Compound & Space group & Functional & Computed minimum direct band gap [eV] \\
\hline
tetragonal Hf2Pt2GaSb (hafnium platinum gallium antimonide) & I-42d & HSE06 hybrid DFT & 1.317 \\